Simulation summary

When a Mo atom (in a molecule with no bond to the surface; bonded to 4 N) of intact adsorbed Mo(NtBu)2(NMe2)2 on α-cristobalite SiO2(101) slab terminated by 2.4 Me3SiO and 2.4 OH groups per nm² of surface (at a coverage of 0.61/nm²) is calculated with r2SCAN ΔSCF on r2SCAN+rVV10 geometries (remark: not checked against measurements; one of several forms of this termination; less sure for a transition metal in a compound), the core-level Mo 3d5/2 binding-energy shift (relative to Mo bonded to 4 N in gaseous Mo(NtBu)2(NMe2)2) is -0.63 eV, the initial-state part of the Mo 3d5/2 shift (relative to Mo bonded to 4 N in gaseous Mo(NtBu)2(NMe2)2) is -0.04 eV and the final-state (screening) part of the Mo 3d5/2 shift (relative to Mo bonded to 4 N in gaseous Mo(NtBu)2(NMe2)2) is -0.59 eV.